DFT results

We ran PET-OMat-S (machine-learned potential) on Pd4Ag (space group R-3m) and found that its formation enthalpy is -0.02 eV/atom.

When HfTaSi (space group I4/mmm) is calculated with HSE06 (remark: doubtful: it includes the strain energy of another functional's geometry), the formation enthalpy is -0.74 eV/atom.

We ran N12 on CdSe (space group P42/mnm) (remark: doubtful: it includes the strain energy of another functional's geometry) and found that its formation enthalpy is -0.50 eV/atom. As measured, CdSe (α, P63mc) has a formation enthalpy of -136.4 kJ/mol (298.15 K, emf).

We ran r2SCAN+SOC on Po3Se (space group Im-3m) (remark: doubtful: it includes the strain energy of another functional's geometry) and found that its formation enthalpy is 0.06 eV/atom.

We ran PET-MAD-S 1.6 (machine-learned potential) on Pd2Au8Ag (space group C2/m) and found that its formation enthalpy is -0.06 eV/atom.

When Sc6CN2 (space group C2/m) is calculated with HSE06 (remark: doubtful: it includes the strain energy of another functional's geometry), the formation enthalpy is -1.14 eV/atom.

When Sn2TiO4 (space group P42/mbc) is calculated with PBEsol, the formation enthalpy is -2.11 eV/atom.

When YSc2Te4 (space group C2/m) is calculated with r2SCAN+SOC (remark: doubtful: it includes the strain energy of another functional's geometry), the formation enthalpy is -1.51 eV/atom.

When YScCSe (space group P63mc) is calculated with PBEsol, the formation enthalpy is -1.21 eV/atom.

We ran HSE06 on In5Bi (space group R32) (remark: doubtful: it includes the strain energy of another functional's geometry) and found that its formation enthalpy is 0.03 eV/atom.

We ran HSE06 on Ti2RuCoSi2 (space group Pmn21) (remark: doubtful: it includes the strain energy of another functional's geometry) and found that its formation enthalpy is -0.80 eV/atom.

When Rh3Ru4Ti (space group Pmm2) is calculated with PBEsol, the formation enthalpy is -0.15 eV/atom.

When ordered ZnTe0.6Se0.4 (space group C2) is calculated with PBEsol, the formation enthalpy is -0.50 eV/atom.

We ran SevenNet-l3i5 (machine-learned potential) on Li2YO6I (space group R-3) and found that its formation enthalpy is -1.77 eV/atom.

When SnGeSe4 (space group P2/m) is calculated with rev-vdW-DF2, the formation enthalpy is -0.22 eV/atom.

When Y8C3N (space group R-3m) is calculated with r2SCAN, the formation enthalpy is -0.68 eV/atom.